First-principles data

A sheet of Mg2Fe2Cl2I5Br was studied in MACE-MPA-0 (machine-learned potential), where its energy of mixing from MgFeClBr3 and MgFeClI3 as such sheets equals -4.827 meV/atom.